DFT results

wurtzite GaN [P63mc], Li on Ga's site, charge 0, spin 1, about Cs symmetry, nucleus: Li with 4 N at 1.91 to 2.33 Å, part of the defect, 2.25 Å from the atom with the most spin; DD-PBE0 on HSE06 geometries; isotropic hyperfine constant a(⁷Li) -7.97 MHz; b(⁷Li) in A∥ = a + 2b -1.34 MHz; e²qQ/h for ⁷Li 0.40 MHz; net spin within the atom's Voronoi cell 0.053 electrons
InGaZnO4 [P2/m], Li on Zn's site next to N on O's site, Ga and Zn ordered in rows, charge -1, spin 1/2, on the O site with 2 Ga and 2 Zn at a mean 2.03 Å, about Cs symmetry, nucleus: Li with 4 O at 1.89 to 2.03 Å, part of the defect, 2.57 Å from the atom with the most spin; PBEsol on HSE06 geometries; isotropic hyperfine constant a(⁷Li) -0.88 MHz; b(⁷Li) in A∥ = a + 2b 1.80 MHz; e²qQ/h for ⁷Li 0.07 MHz; net spin within the atom's Voronoi cell 0.009 electrons